trigonal CsAlSe2O8 (P-3m1, trigonal), external pressure of 8 GPa | mTASK | electron band mass: 0.59 m₀
tetragonal Mn4Ni5 intermetallic (I4/mmm, tetragonal), +3% isotropic strain within the (001) plane | HSE (remark: not the ground state) | magnetic moment: 2.1 Bohr magnetons per atom
orthorhombic Ca2Ir2Pb intermetallic (Immm, orthorhombic) | GGA-PBEsol | N(E) within ~0.2 eV of E_F: 0.531 states/eV per atom
trigonal PbCa2CuSi2O8 (P-3m1, trigonal) | MVS | magnetic moment: 0.1 Bohr magnetons per atom
tetragonal Ta2Pd intermetallic (I4/mcm, tetragonal), using the Ta2Ni cell parameters | HSE | calculated bandgap energy: 0.0 eV
tetragonal GdMn2Si2 (gadolinium manganese silicide) (I4/mmm, tetragonal) | optPBE-vdW | calculated bandgap energy: 0.0 eV
triclinic Sn4Ge10SiC (P1, triclinic), -2.25% isotropic strain within the (001) plane | r²SCAN | average volume per atom: 23 Å3/atom
tetragonal CoRh intermetallic (P4/nmm, tetragonal) | HSE | magnetic moment: 1.6 Bohr magnetons per atom